Calculated properties

| Formula | Symmetry | System | Method | Remark | Result |
|---|---|---|---|---|---|
| aluminum nitride | P6₃mc, hexagonal | In substituting for Al at a prismatic stacking fault (PSF) on (112̄0), with a shift of 1/2[1-101], charge 0 | r²SCAN | - | Bader charge of In (on the site nearest the fault plane) 1.54 e; distance from In to its nearest atom (on the site nearest the fault plane) 2.052 Å; Bader charge of In (far from the fault) 1.56 e; distance from In to its nearest atom (far from the fault) 2.093 Å; relaxation volume (far from the fault) 9.0 Å³ |
| amorphous indium gallium zinc oxide with an atomic ratio of In:Ga:Zn = 4:2:3 | - | Ga atom (bonded to 4 O at 1.81 to 1.92 Å), defect-free, quenched sample 3 | r²SCAN with semicore states | such values missed their lab check; a learned potential made the glass | quadrupole coupling C_Q of ⁷¹Ga 18.0 MHz |
| Cl on O's site in amorphous In-Zn oxide (In:Zn = 1:2) | - | Fermi level at the conduction band minimum, against ½Cl2 and ½O2 | HSE06 | a learned potential made the glass; not checked against measurements; some of its traps are shallow in r2SCAN, and may ionise in a larger cell | standard deviation over sites of the formation energy (charge -1) 0.93 eV |
| CH/NiSi(111) with mixed Ni/Si termination | - | - | rev-vdW-DF2 | this method missed its lab check | formation energy (against CH4(g) and H2(g)) 0.94 eV |
| beta-Ga2O3 | C2/m | K migration by the interstitial mechanism, path: the lowest for long-range travel along one line, charge +1 | PBEsol | not checked against measurements | migration barrier 0.29 eV |
| epitaxial Ni strained to the in-plane lattice of Pd(110) | - | - | r²SCAN+rVV10 | this method missed its lab check on wetting; the program warned about an electronic state; the slab's magnetism may be an artefact | energy per atom to add monolayer 1 from the unstrained bulk metal (negative if it wets) 0.00 eV; change in surface energy from the first monolayer, against the bulk metal 0.01 J/m²; binding energy per atom of the first monolayer against free atoms (positive if bound) 4.84 eV |
| Y- and W-codoped o-Hf₀.₅Zr₀.₅O₂ (Pca2₁), Y at 12.5% and W at 6.25% of the cation sublattice | - | stress-free, one quasi-random Hf13Zr13Y4W2O64 cell | LDA | - | mean static permittivity (at fixed strain) 24.2; static permittivity along the long axis a (at fixed strain) 20.7; static permittivity along b (at fixed strain) 27.0; static permittivity along the polar axis c (at fixed strain) 25.0 |
| Si-Si bond cleavage in Si(SiH₃)F₂-SiH₃ (a cluster model of silicon) by HF in aqueous solution | - | 2 further explicit waters, etchant at 1 mol/L, associative path | ωB97M-V/SMD//B3LYP-D4 | this method missed its lab check | electronic energy of the reactant complex relative to the separated reactants -28.8 kJ/mol; electronic energy of the first transition state relative to the separated reactants (Si-F forms and H transfer) -25.8 kJ/mol; electronic energy of the intermediate relative to the separated reactants (adduct) -33.6 kJ/mol; electronic energy of the second transition state relative to the separated reactants (Si-Si breaks and H transfer) 35.9 kJ/mol; electronic energy of the product complex relative to the separated reactants -150.8 kJ/mol |
| the reaction cyclo[C(CCH2)CCHCHCH]* → cyclo[C(CCH)CCHCHCH]* + H* on Al/Ni-terminated NiAl(110) | - | - | harmonic transition-state theory on r²SCAN+rVV10//rev-vdW-DF2 | the same calculation in rev-vdW-DF2 missed its lab check on barriers | log10 of the forward rate constant in s⁻¹ (200 °C) 3.8; log10 of the forward rate constant in s⁻¹ (300 °C) 5.5; log10 of the forward rate constant in s⁻¹ (400 °C) 6.7; log10 of the backward rate constant in s⁻¹ (300 °C, per site at unit coverages) 5.3 |
| clean ruthenium (0001) surface | - | ordered monolayer of the carboxylic acid C9H18O2 (R-COOH → RCOO* + ½ H2, R = octyl), 5.29 molecules per nm², 1 per cell | optB88-vdW on rev-vdW-DF2 geometries | this kind of calculation missed its lab check; such changes were mostly too negative; noisy by about 0.05 eV | change in work function on coating -1.79 eV |
| InGaZnO₄ (amorphous, low density, 5.24 g/cm³) | - | Ga atom (bonded to 4 O; 3.34 Å from the defect) at interstitial H (charge +1; as a hydroxyl; nearest metals In at 2.6 Å, Zn at 2.7 Å, Zn at 2.7 Å, Zn at 2.7 Å and Ga at 3.3 Å) | r²SCAN | not checked against measurements; a learned potential made the glass; without the cell's charged background, about 0.2 eV higher per unit of positive charge; with the core hole its sign may differ | initial-state Ga 1s binding-energy shift (relative to its element's mean in the defect-free film) 0.01 eV; initial-state Ga 1s binding-energy shift (relative to the same atom without the defect) 0.05 eV |
| Ni2Si | Pnma | antisite disorder, long-range order parameter 0.74, where 1 is ordered and 0 random | PBEsol | a cell changed shape, which a film might not allow | typical distance from Si to the nearest Si 2.59 Å; typical distance from Si to the nearest Ni 2.29 Å; typical distance from Ni to the nearest Ni 2.44 Å |
| gaseous AsH2(NEt2) | - | name: (diethylamino)arsine | ωB97M-V//ωB97X-D3(BJ) | the ion is at best metastable | change in the cation's energy on relaxing from the neutral's geometry -0.67 eV |
| neutral V atom interacting with a neutral Ag atom in vacuum | - | lowest electronic state found, positive if the Ag end is positive | scalar-relativistic r²SCAN | - | dipole moment (1.2 Å apart) -3.69 D; dipole moment (1.3 Å apart) -1.79 D; dipole moment (1.4 Å apart) -1.28 D; dipole moment (1.5 Å apart) -1.21 D; dipole moment (1.6 Å apart) -1.38 D; dipole moment (1.8 Å apart) -1.58 D |
| carbon | Fd3̄m, cubic | (111) intrinsic stacking fault, with 10×10²⁰ free electrons per cm³ | r²SCAN | - | expansion normal to the fault 0.054 Å |
| amorphous In-Ga oxide (In:Ga = 1:1) | - | Ga atom (bonded to 4 O; 3.32 Å from the defect) at an O vacancy holding two H (charge 0; as two H on metals; the missing O was bonded to 1 In and 2 Ga; nearest metals Ga at 1.9 Å, Ga at 2.0 Å, In at 2.2 Å, In at 3.5 Å and Ga at 3.7 Å) | LAK on r²SCAN geometries | such values missed their lab check; a learned potential made the glass | quadrupole coupling C_Q of ⁷¹Ga 24.3 MHz |
| gas-phase reaction Al(CH3CH(CH3)O)(CH3)2 + Si(NH2)(OSiH3)3 → Al(NHSi(OSiH3)3)(CH3CH(CH3)O)(CH3) + CH4 | - | second reactant: a molecular model of an amino group on oxide; surface modeled: silicon oxynitride | PW6B95-D3(BJ)//ωB97X-D3(BJ) | not checked against measurements | activation enthalpy at 298 K (from separated reactants, singlet path) -14.4 kJ/mol |
| Be₅Hf | P6/mmm, hexagonal | r2SCAN structure | r²SCAN + SOC | - | ballistic conductance per area (across the (0001) plane) 0.349 ×10¹⁵ S/m²; ballistic conductance per area (across the (10-10) plane) 0.423 ×10¹⁵ S/m²; ballistic conductance per area (across the (11-20) plane) 0.420 ×10¹⁵ S/m²; ballistic conductance per area (across the (10-11) plane) 0.397 ×10¹⁵ S/m² |
| germanium at the Σ5 (210)[001] symmetric tilt grain boundary in fcc copper | - | one solute atom per 0.86 nm² | RPBE | only its sign in r2SCAN was checked against measurements | Rice-Wang change in the work of separation per solute atom (negative if embrittling) (solute left where the cleavage finds it) -0.37 eV |
| tetragonal (P42/nmc) ZrO2 with Ce on 6.25% of the cation sites | - | clamped to the polar phase's (111) plane at -3% biaxial strain, in its own lowest orientation, one quasi-random Zr30Ce2O64 cell | r²SCAN | the same calculation in r2SCAN+rVV10 missed its lab check; the tetragonal cell is distorted, and is tetragonal only on average | mean static permittivity (at fixed strain) 26.1; static permittivity normal to the film (at fixed strain, with its fourfold axis at about 55° to the film's normal) 19.2; lowest principal static permittivity (at fixed strain) 16.2; middle principal static permittivity (at fixed strain) 22.6; highest principal static permittivity (at fixed strain) 39.6 |
| α-cristobalite SiO2(101) with 4.9 single silanols per nm² | - | etch step (*CH2)(*O)2SiF + HF(g) + NH3(g) → (*CH2)(*O)SiF2 + *OH + NH3(g) (HF breaking the Si-O back bond, with NH3 as the proton's relay; CH2 in place of one of the site's O neighbours), 1.63 nm² cell | HSE06-D3(BJ)//r²SCAN+rVV10 with a ωB97M-V cluster correction | not checked against measurements; a lower adsorbed state, with the proton already passed, may exist | co-adsorption energy of both molecules before reaction (negative if bound) -1.37 eV |
| MoO₂Cl₂(a) + AlH₃(a) → AlH₃Cl(a) + MoO₂Cl(a) on a Mo(110) surface | - | - | optB88-vdW//rev-vdW-DF2 | the same calculation in rev-vdW-DF2 missed its lab check; only an estimate, as no saddle converged | activation barrier from the separately adsorbed reactants 1.57 eV |
| the gas-phase reaction GaCl2(NEtMe) → GaCl2(NHMe) + C2H4 | - | - | ωB97M(2)//PBE0-D3(BJ) | not checked against measurements | reaction enthalpy at 298 K 82.8 kJ/mol |
| neutral Rh atom interacting with a neutral Os atom in vacuum | - | lowest electronic state found, head-on collision, by centre-of-mass energy | scalar-relativistic CCSD(T) | not checked against measurements; lacks spin-orbit coupling, which matters here | distance of closest approach (at 1 eV) 1.787 Å; distance of closest approach (at 3 eV) 1.712 Å; distance of closest approach (at 10 eV) 1.566 Å; distance of closest approach (at 30 eV) 1.393 Å; distance of closest approach (at 100 eV) 1.171 Å |
| gas-phase reaction IrBr4 → IrBr3 + Br | - | - | CCSD(T)//PBE0-D3(BJ) | not checked against measurements; a ground state's spin is unsure; the program warned about an electronic state | bond dissociation enthalpy at 298 K 205.1 kJ/mol |
| silicon | - | Be_{Si}, net spin 0 μB at charge 0 and 1 μB at charge -1 | HSE06 | the spin is unsure; depends on the cell's size; such values missed their lab check | relaxation energy (charge 0, from the geometry of charge -1) 0.02 eV; Huang Rhys factor (charge 0, from the geometry of charge -1) 1.4; effective phonon energy (charge 0, along the 0/-1 configuration coordinate) 14 meV; relaxation energy (charge -1, from the geometry of charge 0) 0.02 eV; Huang Rhys factor (charge -1, from the geometry of charge 0) 1.1; effective phonon energy (charge -1, along the 0/-1 configuration coordinate) 21 meV |
| amorphous HfO₂ surface with an OH density of 6.7 nm⁻² | - | methoxo(methyl)bis(methylcyclopentadienyl)hafnium adsorbed on a full inhibitor layer of bis(dimethylamino)dimethylsilane (bound by SiMe2(NMe2)2 + H* → SiC4H12N* + C2H7N; 1.7 per nm²), less one molecule per cell,, 1.19 nm² cell, gas at 10 Pa | transition-state theory on ωB97M-V//r²SCAN+rVV10 | not checked against measurements; one patch of a glass that a learned potential made; with estimated vibrations | log10 of the equilibrium fractional coverage by the intact molecule, ignoring reactions (250 °C) -0.9 |
| Al-doped HfO2/SiO2 on Si(001) | - | mean line of the regular Si atoms inside the Si in a stack | PBEsol on HSE06 geometries | one small model of the interface; the frozen core made Si's shifts 12% too large in test molecules | standard deviation over atoms of the initial-state Si 2p shift 0.08 eV |
| amorphous In-Ga-Zn oxide (In:Ga:Zn = 4:1:1) | - | O atom (bonded to 3 In and 1 Zn; 3.87 Å from the defect) at an O vacancy holding two H (charge +2; as one H on metal and a hydroxyl; the missing O was bonded to 3 In and 1 Ga; nearest metals In at 2.2 Å, In at 2.2 Å, In at 2.3 Å, Ga at 2.4 Å and In at 3.1 Å) | r²SCAN | not checked against measurements; a learned potential made the glass; without the cell's charged background, about 0.2 eV higher per unit of positive charge; with the core hole its sign may differ | initial-state O 1s binding-energy shift (relative to its element's mean in the defect-free film) 0.19 eV; initial-state O 1s binding-energy shift (relative to the same atom without the defect) 0.25 eV |
| gas-phase dissociation YCl2(SMe)⁺ → YCl2⁺ + SMe | - | - | ωB97M-V//ωB97X-D3(BJ) | not checked against measurements | dissociation energy at 0 K 1.68 eV |
| alpha-Al2O3 | R-3c | Mg on Al's site next to interstitial H, charge 0 | r²SCAN | such values missed their lab check | initial-state O 1s binding-energy shift from the perfect crystal (one atom 2.8 Å from the defect's centre) -0.61 eV; initial-state O 1s binding-energy shift from the perfect crystal (one atom 2.9 Å from the defect's centre) 0.08 eV; initial-state O 1s binding-energy shift from the perfect crystal (one atom 3.6 Å from the defect's centre) 0.04 eV; initial-state O 1s binding-energy shift from the perfect crystal (one atom 4.7 Å from the defect's centre) 0.19 eV; initial-state O 1s binding-energy shift from the perfect crystal (one atom 5.0 Å from the defect's centre) -0.23 eV |
| amorphous indium gallium zinc oxide with an atomic ratio of In:Ga:Zn = 1:3:6 | - | O atom (neighbours Ga at 1.88 Å (which has 4 O), Zn at 1.93 Å (4 O), Zn at 1.96 Å (4 O)), defect-free, quenched sample 3, 1 eV broadening, energy scale calibrated to ZnO's measured peak | r²SCAN with half a core hole | such values missed their lab check; a learned potential made the glass | onset of the O K-edge absorption (where the cross-section reaches 0.25 Mb) 532.33 eV; centroid of the O K-edge absorption (over 528 to 548 eV) 538.57 eV; peak energy of the O K-edge absorption (the only peak) 537.1 eV |